Q: What does r2SCAN+rVV10 give for the strontium lanthanum protactinium phosphide Sr$_{2}$LaPaP$_{4}$ (space group P2/m)?
A: The nearest neighbours (Pa–P) is 2.76 Å, the nearest neighbours (La–P) is 2.97 Å and the nearest neighbours (Sr–P) is 3.04 Å.

Q: What does r²SCAN give for ordered Ba$_{0.5}$Sr$_{0.5}$Pt (space group P$\bar{6}$m2)?
A: The nearest neighbours (Pt–Pt) is 2.70 Å, the nearest neighbours (Sr–Pt) is 3.17 Å and the nearest neighbours (Ba–Pt) is 3.18 Å.